Calculated properties

Formula & Symmetry & Case & Theory & Remark & Result \\
\hline
TaIrCo6 intermetallic & #123 & Ni(Ir), 1 in every 4 substituted & r2SCAN & - & mean density of states in a window of roughly ±0.4 eV centred on E_F 0.825 states/eV per atom; degree of spin polarisation around E_F -57.09 %; total spin magnetic moment of the cell 35.27 μ_B; highest spin magnetic moment among all atomic sites 1.835 μ_B \\
Ti3Co4Al intermetallic & #123 & - & r²SCAN+rVV10 & - & mean density of states in a window of roughly ±0.4 eV centred on E_F 0.400 states/eV per atom; degree of spin polarisation around E_F 81.84 %; highest spin magnetic moment among all atomic sites 1.183 μ_B \\
BaMgCu2 intermetallic & #194 & Mn(Cu), 1 in every 16 substituted & PBEsol & - & mean density of states in a window of roughly ±0.4 eV centred on E_F 0.583 states/eV per atom; degree of spin polarisation around E_F -12.11 %; highest spin magnetic moment among all atomic sites 3.755 μ_B \\
Mg3Ni2Ga & Fd-3m & - & HSE06 & - & mean density of states in a window of roughly ±0.4 eV centred on E_F 0.333 states/eV per atom \\
RuNi2Al3 intermetallic & #164 & - & MS-PBEl & - & mean density of states in a window of roughly ±0.4 eV centred on E_F 0.497 states/eV per atom \\
CaMg4Pd2 intermetallic & #136 & - & SG4 & - & mean density of states in a window of roughly ±0.4 eV centred on E_F 0.429 states/eV per atom \\
MgZrGa6 intermetallic & #123 & neutral Mg(Ga) (site 1 of 2), 32-atom supercell & r²SCAN+rVV10 & - & mean density of states in a window of roughly ±0.4 eV centred on E_F 0.332 states/eV per atom \\
Y2TiPd9 intermetallic & #123 & neutral Y(i), 24-atom supercell & HSE06 & doubtful: the cell's symmetry or starting geometry may have kept it from a lower structure & mean density of states in a window of roughly ±0.4 eV centred on E_F 0.248 states/eV per atom \\